DFT results

GGA-PBEsol gives intermetallic Rh6CuNiAl4 (I4/mmm, tetragonal) (biaxial ε∥ = -1.2%, (001) plane) a lattice constant a of 4.139 Å, a lattice constant c of 17.86 Å, a density of 9.198 g/cm³, a mean distance to the nearest neighbour of 2.532 Å, a shortest distance from Al to its first shell of neighbours of 2.515 Å and a longest distance from Al to its first shell of neighbours of 3.070 Å. HSE06+D3 gives COTe (R3m, rhombohedral) a lattice constant a of 7.053 Å, a lattice constant c of 6.308 Å, a density of 2.852 g/cm³, a mean distance to the nearest neighbour of 1.413 Å, a shortest distance from O to its first shell of neighbours of 1.156 Å and a longest distance from O to its first shell of neighbours of 1.156 Å.